DFT results

Within r²SCAN, Al<sub>2</sub>CS in R-3m, no. 166 is found to have a shear modulus μ of 27 GPa and a Young modulus of 67 GPa.